Calculated properties

hexagonal AgAuNa2Te2 in #187
functional: GGA-PBEsol
lowest ω_opt(Γ) (< 0 if imaginary): -25.18 cm-1

L12 Pt3Y
functional: r²SCAN
lowest ω_opt(Γ) (< 0 if imaginary): 118.6 cm-1

orthorhombic Al2CoGd in #65
functional: MACE-MPA-0 (machine-learned potential)
lowest ω_opt(Γ) (< 0 if imaginary): 61.67 cm-1

triclinic C40H60N2O6 in #2
functional: PET-OMAD-S+D3(BJ) (machine-learned potential)
remark: doubtful: the cell isn't fully relaxed
lowest ω_opt(Γ) (< 0 if imaginary): 27.03 cm-1